Formula  Space group  Case  Theory  Result
YC6  No. 166  -  HSE06  DOS near EF (about ±0.2 eV) 0.181 states/eV per atom
TiW2C2  No. 71  -  BEEF-vdW  DOS near EF (about ±0.2 eV) 0.424 states/eV per atom
GaInSb2Te6  Imm2  -  HISS  DOS near EF (about ±0.2 eV) 0.314 states/eV per atom
HfNi  No. 63  lattice parameters set to HfPd values  HSE06  DOS near EF (about ±0.2 eV) 0.505 states/eV per atom; Fermi-surface average of vF 3.784 10⁵ m/s